DFT results

With hybrid DFT (HSE06), we obtain for an Au2 Cu4 Pt3(001) slab (C2/m) (15.6 Å film) a WF of 5.1 eV.
With DFT-LDA, we obtain for MgZnO2 (P3m1) a calculated maximum gap around the Fermi energy of 1.629 eV and a calculated E_gap (HOMO-LUMO) of 1.629 eV. In experiments on Mg0.5Zn0.5O (alloy), the band gap is 4.5 eV (film, metastable solid solution).